Simulation summary

TiRuO₃ (space group R3c, rhombohedral) / r2SCAN+U / formation energy from the elements: -2.2 eV atom⁻¹
NiMnTi₂N₄ (space group Pmmn, orthorhombic) / r2SCAN / formation energy from the elements: -1.0 eV atom⁻¹